Computed values

Task: estimate the r2SCAN result for Mn5Sb in Cmmm (remark: metallic, and in good metals electrons carry most of the heat).
Answer: bulk/shear modulus ratio 1.31, longitudinal sound velocity 4.40 km/s, shear sound velocity 2.71 km/s, average sound velocity 2.99 km/s, Debye temperature 355 K and minimal lattice thermal conductivity (k_min) 0.87 W/(m K)